DFT results

formula & symmetry & method & remark & result \\
\hline
tetragonal RbMnTe$_{2}$ & No. 119 & SCAN & - & density of states within about 0.2 eV of the Fermi level 0.382 states/eV per atom; mean Fermi velocity 4.150 10⁵ m/s; spin polarisation near the Fermi level 99.99 %; largest spin moment on one atom 4.047 μB \\
C24H28N2O4 & C2/c & HSE06+D3(BJ) & doubtful & hole mass (harmonic mean over directions) 4.397 m_e \\